Within r²SCAN, LiInRh4O8 (F-43m) is found to have a largest shear thickness coupling k2 of 1.1 %, a largest clamped film e31f of 0.29 C/m² and a largest harvesting figure of 0.89 GPa.